DFT results

CPbSiSn (P3m1)
functional: rev-vdW-DF2
remark: doubtful: it includes the strain energy of another functional's geometry
formation energy from the elements: 0.40 eV atom⁻¹